According to r²SCAN+rVV10, the reaction Ge-Se + H2S → Ge-SH + H-Se of one molecule with one Ge-Se bond in amorphous GeSe₂ network (in the product structure for one 2.44 Å bond of the attacked GeSe2 unit, selected for low transition-state energy, the leaving Se bridging 2 Ge at an angle of 94°) (remark: a learned potential made the glass; the attacked bond doesn't fully break) has a QTAIM charge of the attacked Ge center of 0.80 e, a net atomic charge of the leaving Se from Bader analysis of -0.16 e, a Bader effective charge of the S atom originating from the molecule of -0.36 e and a transferred-H Bader charge of 0.00 e.
At the r²SCAN+rVV10 level, the reaction Ge-S + NH3 → Ge-NH2 + H-S of one molecule with one Ge-S bond in amorphous GeS₂ network (reacted state of a reactive Ge–S bond of 2.42 Å, one chosen for a low product, attacked Ge bound to 2 S, leaving S bound to 2 Ge, angle 89° to the bond) (remark: a learned potential made the glass; other bonds change too; the search may have missed a lower form) shows a QTAIM charge of the attacked Ge center of 0.98 e, a net atomic charge of the leaving S from Bader analysis of -0.32 e, a Bader effective charge of the N atom originating from the molecule of -1.35 e and a transferred-H Bader charge of -0.01 e.